Within r2SCAN+rVV10, the reaction P-O + H2 → P-H + H-O of one molecule with one P-O bond in BPSG oxide with atomic ratios B/Si = 3/14 and P/Si = 2/14 (simulation cell Si28B6P4O75) (at one 1.56 Å bond picked as typical, with the attacked P bonded to 4 O, and the leaving O to 1 P and 1 Si at an angle of 143° to the bond) (remark: not checked against measurements; the glass is a bond-switching model) is found to have a pre-reactive complex energy relative to the separated reactants (free molecule and empty glass) of 0.28 eV.
Within rev-vdW-DF2 on r2SCAN+rVV10 geometries, the reaction Si-O + HF → Si-F + H-O of one molecule with one Si-O bond in SiO2 (amorphous, low density) (at one 1.62 Å bond picked as typical, with the attacked Si bonded to 4 O, and the leaving O to 2 Si at an angle of 129° to the bond) (remark: not checked against measurements; the glass is a bond-switching model) is found to have a pre-reactive complex energy relative to the separated reactants (free molecule and empty glass) of -0.41 eV.